zinc-blende ZnTe (100) with a cubic HoTe (100) overlayer was studied in r2SCAN+rVV10 (remark: this method failed a lab check: work of separation), where its work of separation per unit area equals 0.890 J m⁻².
rhombohedral Ge4As2Te7 (0001) with a fcc Al (111) overlayer was studied in r2SCAN+rVV10, where its shortest interatomic distance across the interface equals 2.86 Å and its interface dipole potential step ΔV equals -0.370 eV.